{"compound": "(110)-oriented KAlTe2 surface", "space_group": "I4/mcm", "method": "DD-RSH-CAM, as a correction to r2SCAN+rVV10", "remark": "about 2.2 eV more on a face of like energy", "DD-RSH-CAM ionization potential [eV]": 3.90, "EA (DD-RSH-CAM) [eV]": 1.05}
{"compound": "(110)-oriented RbAg2CuTe2 surface", "space_group": "C2/m", "method": "r2SCAN+rVV10", "surface energy γ [J/m2]": 0.42}
{"compound": "Bi2MgO6", "space_group": "P42/mnm", "method": "r2SCAN+U", "volume [Å3/atom]": 12.7}
{"compound": "NiAs-type PtSn", "space_group": "P63/mmc", "system": "(21-30) surface", "method": "r2SCAN", "surface energy γ [J/m2]": 1.12}
{"compound": "Sc2TiRh5B2", "space_group": "P4/mbm", "method": "r2SCAN", "volume [Å3/atom]": 13.4}
{"compound": "Zr3Nb2Ga3", "space_group": "P63/mcm", "method": "r2SCAN", "shear modulus [GPa]": 81, "Young's modulus [GPa]": 202}
{"compound": "SrRh2Al3", "space_group": "P6/mmm", "method": "r2SCAN", "shear modulus [GPa]": 49, "Young's modulus [GPa]": 129}
{"compound": "Ag2AlBSe4", "space_group": "I-4", "method": "G0W0 with spin-orbit coupling", "calculated electronic band gap [eV]": 2.60}